At the PBEsol level, the BeTa (1 1 1) surface in Cmcm shows a work function of 4.80 eV.
At the r2SCAN level, the Al3Hf5N (11-22) surface in P63/mcm shows a work function of 3.76 eV.
According to r2SCAN, the (010) surface of Ba2Al3Si in Pmm2 has a work function of 2.42 eV.
At the r2SCAN level, the CoB (1 0 1) surface in Cmcm (treated as non-magnetic) shows a work function of 5.31 eV.
According to r2SCAN, the Al4PdSi (01-12) surface in R-3m has a work function of 4.08 eV.
According to r2SCAN, the (110) surface of LaPtGe in I41md has a work function of 3.60 eV.
According to r2SCAN, the (111) surface of TiRh3 in Pm-3m has a work function of 4.64 eV.
According to r2SCAN, the GaHf2 (1 1 1) surface in I4/mcm has a work function of 3.85 eV.
At the r2SCAN+rVV10 level, the Pt8U (3 0 1) surface in I4/mmm shows a work function of 4.99 eV.
According to RPBE, the Sn2Pd13 (-1 1 3) surface in P-1 has a work function of 4.82 eV.
At the r2SCAN level, the Zn2Ca3Ge3 (1 3 1) surface in Cmcm shows a work function of 3.57 eV.
According to r2SCAN, the Pd5Se4 (0 0 1) surface in P21/c has a work function of 5.31 eV.
According to r2SCAN, the Sn2PtRhSr (1 0 0) surface in P4/nmm has a work function of 3.87 eV.
At the r2SCAN level, the In2Tm13 (1 0 -1) surface in C2/m shows a work function of 3.24 eV.
At the r2SCAN level, the (041) surface of YGeSi in Cmcm shows a work function of 4.24 eV.
According to r2SCAN, the L12 Al3Hf (1 1 1) surface in Pm-3m has a work function of 4.40 eV.
According to r2SCAN+rVV10, the Nb2Te2Se (1 0 -1) surface in P21/m has a work function of 4.75 eV.
At the r2SCAN level, the VNb3 (1 1 0) surface in Cmcm shows a work function of 3.70 eV.
According to r2SCAN, the Hf4C3As (10-10) surface in P63/mmc has a work function of 3.92 eV.
At the r2SCAN level, the V3O5 (3 1 0) surface in P2/c shows a work function of 4.45 eV.
At the r2SCAN level, the (110) surface of Fe4Co5 in I4/mmm shows a work function of 4.86 eV.
At the LDA level, the ZnZr3O (1 3 0) surface in Cmcm shows a work function of 3.98 eV.
According to r2SCAN, the FeV2Ge (2 1 0) surface in P42/mmc has a work function of 4.17 eV.
At the LDA level, the B19 IrMo (0 1 1) surface in Pmma shows a work function of 4.94 eV.
At the r2SCAN level, the Ir2La2Si (1 1 0) surface in C2/c shows a work function of 2.30 eV.
At the r2SCAN+rVV10 level, the PtYbSb (1 0 0) surface in F-43m shows a work function of 4.21 eV.
According to r2SCAN+rVV10, the Tl7Er (1 1 2) surface in P4/mmm has a work function of 3.80 eV.
According to r2SCAN, the (0001) surface of hcp Sc in P63/mmc has a work function of 3.60 eV. As measured, Sc (hcp, P63/mmc) has a work function of 3.5 eV.
At the r2SCAN level, the Zr2NiS4 (4 0 -1) surface in C2/m shows a work function of 4.78 eV.
According to r2SCAN, the Ir2Tm (1 0 0) surface in Fd-3m has a work function of 3.96 eV.
According to r2SCAN, the MoW2 (1 1 1) surface in Fmmm has a work function of 4.37 eV.
According to r2SCAN, the Ru3W (20-21) surface in P63/mmc has a work function of 4.84 eV.